| Crystal | Case | Method | Distance between the tin solute and its closest silicon neighbor [Å] | Distance between the tin solute and its closest nickel neighbor [Å] | QTAIM charge of the Sn solute [e] | Site volume of the Sn solute from Voronoi tessellation [Å^3] |
|---|---|---|---|---|---|---|
| Sn substitution for Ni at the (110) TB in MnP-type NiSi | most stable solute configuration, Γ = 1/0.68 atoms/nm² | r²SCAN | 2.55 | 2.66 | 0.38 | 14.6 |